LaHI2 [R3m] | r²SCAN+rVV10 shifted to the HSE06 gap | ordinary refractive index at 589 nm 2.33 | refractive index n_c at 589 nm 2.31